First-principles data

| Formula | Case | Method | Remark | Log10 of the net rate per site in s⁻¹, ignoring competing reactions (150 °C) | Log10 of the net rate per site in s⁻¹, ignoring competing reactions (250 °C) | Log10 of the net rate per site in s⁻¹, ignoring competing reactions (350 °C) | Log10 of the net rate per site in s⁻¹, ignoring competing reactions (450 °C) |
|---|---|---|---|---|---|---|---|
| chlorinated monoclinic HfO2(-111) surface with 2.3 terminal and 6.9 bridging Cl atoms per nm² | reaction Cl* + MoF6 → F* + MoF5Cl, 1.31 nm² supercell, gas pressure 10 Pa | transition-state theory on rev-vdW-DF2//r²SCAN+rVV10 | this method missed its lab check on sticking probabilities; includes the strain of a crowded layer; the saddle covers only part of the step | -10.2 | -8.4 | -7.2 | -6.3 |